First-principles data

We ran r2SCAN+rVV10 on Hf0.25Zr0.75O2, tetragonal, S.G. P42/nmc, 6.25% of cation sites occupied by Si (fully relaxed Zr23Hf7Si2O64 supercell, one special quasi-random structure) and found that its Si effective coordination number is 4.0, its mean bond distance of Si to its bonded neighbours is 1.675 Å, its Zr effective coordination number is 6.4, its mean bond distance of Zr to its bonded neighbours is 2.137 Å, its Hf effective coordination number is 6.5 and its mean bond distance of Hf to its bonded neighbours is 2.129 Å.